First-principles data

When N at the (11-21)[1-100] symmetric tilt grain boundary in hcp Ru (interstitial, 1.19 solute atoms per nm²) is calculated with LAK + Landauer transport (remark: the same calculation in r2SCAN missed its lab check on pure metals' clean boundaries; may not be converged), the specific resistance added to the clean boundary's is 0.071 fΩ m², the specific resistance is 0.468 fΩ m², the mean electron reflection probability is 42.3 % and the Landauer conductance per area is 0.9039 ×10¹⁵ S/m².
We ran LAK + Landauer transport on Sc at the symmetric Σ11 (113)[1-10] tilt GB in face-centered cubic Rh (substituting for Rh, 1.19 solute atoms per nm²) (remark: the same calculation in r2SCAN missed its lab check on pure metals' clean boundaries; may not be converged) and found that its specific resistance added to the clean boundary's is 0.066 fΩ m², its specific resistance is 0.252 fΩ m², its mean electron reflection probability is 37.5 % and its Landauer conductance per area is 1.486 ×10¹⁵ S/m².